Simulation summary

PBE gives Mg2HfSiAs4 [I-4] a computed bandgap of 0.97 eV. PBE+rVV10L+U gives arsenopyrite iron arsenic sulfide a computed largest gap near EF of 0.730 eV and a computed HOMO-LUMO energy gap ΔEHL of 0.730 eV. When it is measured, the band gap is 0.78 eV.